DFT results

At the HSE06 + transition-state theory with r²SCAN prefactors level, low-density amorphous InGaZnO4 (5.24 g/cm³) with an O vacancy (realization no. 2 of the 168-atom cell) (remark: a learned potential made the glass; not checked against measurements) shows a log10 D_eff [cm²/s] (T = 100 °C, EF = CBM, trapping at q = 0) of -25.4, a log10 D_eff [cm²/s] (T = 200 °C, EF = CBM, trapping at q = 0) of -20.3, a log10 D_eff [cm²/s] (T = 300 °C, EF = CBM, trapping at q = 0) of -17.1 and a log10 D_eff [cm²/s] (T = 400 °C, EF = CBM, trapping at q = 0) of -14.9.
According to DFT (r2SCAN), a gallium substitutional on silicon in orthorhombic titanium disilicide (space group Fddd) (chemical potentials bounded by the elemental phases or spontaneous vacancy formation, competing compounds not considered) (remark: not checked against measurements) has an E_sol(Ga), Ti-rich, μ_Ga = E_bulk(Ga) of -0.32 eV and an E_sol(Ga), Si-rich, μ_Ga = E_bulk(Ga) of 0.47 eV.
According to LC-ωPBE-D3(BJ)/SMD//B3LYP-D4, H2SO4-facilitated water attack on cluster-modeled SiO2 (Si(OSiH3)2(OH)-OSiH3) with Si-O bond rupture in an aqueous medium (with 3 extra water molecules treated explicitly, 1 mol L⁻¹ preassembled etchant, via an associative pathway) (remark: this method missed its lab check; in ωB97M-V/SMD it lies below a neighboring minimum, so is no barrier from that side) has a ΔG of TS2 vs. separated reactants (H transfer, 25 °C) of 62.2 kJ/mol.
At the ωB97X-D3(BJ) level, gaseous Ir(acac)(CO)2 (acac: acetylacetonate) shows an electric dipole moment of 4.24 D.